Simulation summary

Rb2KVF6 in Fm-3m, -3.6% uniaxial strain along [111], other dimensions held
functional: DFT (PBEsol)
density of states N(E) averaged over approximately EF ± 0.2 eV: 0.750 states/eV per atom
spin polarization near EF: 100 %
largest local spin magnetic moment μ_spin: 1.838 μ_B
strain energy per atom: 4.954 meV atom⁻¹
stress along the uniaxial loading direction (positive for tension): -2.189 GPa

NaCuB2Te4 in I422, at 4 GPa
functional: vdW-DF
density of states N(E) averaged over approximately EF ± 0.2 eV: 0.101 states/eV per atom

RbBiO3 in Pm-3m
functional: r2SCAN meta-GGA
density of states N(E) averaged over approximately EF ± 0.2 eV: 0.367 states/eV per atom
Voigt–Reuss–Hill shear modulus: 80.08 GPa
isotropic Young's modulus in the Voigt–Reuss–Hill (VRH) scheme: 190.9 GPa
C11: 254.8 GPa
C12: 27.55 GPa
C44: 63.16 GPa

Zr2AgC in P6_3/mmc, +1% biaxial strain parallel to (0001)
functional: SCAN
density of states N(E) averaged over approximately EF ± 0.2 eV: 0.836 states/eV per atom

Ga2NSb in P3m1
functional: r2SCAN meta-GGA
density of states N(E) averaged over approximately EF ± 0.2 eV: 0.357 states/eV per atom

AgAl4 in I4/mmm
functional: DFT-LDA
density of states N(E) averaged over approximately EF ± 0.2 eV: 0.329 states/eV per atom

TiC in P63/mmc, +2% biaxial strain in the (10-10) plane
functional: DFT (PBEsol)
density of states N(E) averaged over approximately EF ± 0.2 eV: 0.119 states/eV per atom
strain energy per atom: 8.650 meV atom⁻¹
mean in-plane normal stress in the tension-positive convention: 5.595 GPa

Cs2HgPBr6 in P4/mmm
functional: WC
density of states N(E) averaged over approximately EF ± 0.2 eV: 0.128 states/eV per atom

Bi2AuAlSe5 in P3m1, fixed Y2AuAlSe5 cell
functional: DFT-LDA
remark: doubtful
density of states N(E) averaged over approximately EF ± 0.2 eV: 0.164 states/eV per atom

Sc2Bi2Te3 in R-3m
functional: rev-vdW-DF2
density of states N(E) averaged over approximately EF ± 0.2 eV: 1.087 states/eV per atom

NiAs-type NiTe
functional: r²SCAN+rVV10
density of states N(E) averaged over approximately EF ± 0.2 eV: 0.589 states/eV per atom
mean Fermi speed: 5.025 10⁵ m/s

MnP-type NiGe, ε_[100] = +1.6%, uniaxial
functional: DFT (PBEsol)
density of states N(E) averaged over approximately EF ± 0.2 eV: 0.273 states/eV per atom

Li3Zn2 in R-3m
functional: DFT (PBE)
density of states N(E) averaged over approximately EF ± 0.2 eV: 0.352 states/eV per atom

NaGaSeTe in P6_3mc
functional: r²SCAN+D3(BJ)
density of states N(E) averaged over approximately EF ± 0.2 eV: 0.948 states/eV per atom

1T-PdTe2, +2% uniaxial deformation along [1-100], cell otherwise fixed
functional: r2SCAN meta-GGA
density of states N(E) averaged over approximately EF ± 0.2 eV: 0.460 states/eV per atom
strain energy per atom: 3.529 meV atom⁻¹
stress along the uniaxial loading direction (positive for tension): 2.201 GPa

Ti4AlSiC2 in Pm, at 20 GPa
functional: DFT (PBE)
density of states N(E) averaged over approximately EF ± 0.2 eV: 0.385 states/eV per atom